Calculated properties

We ran r2SCAN+U, at 300 K with vibrations on MnB₂O₄ in I4̄, tetragonal and found that its vibrationally corrected r²SCAN+U equilibrium volume at 300 K is 8.85 Å³ per atom.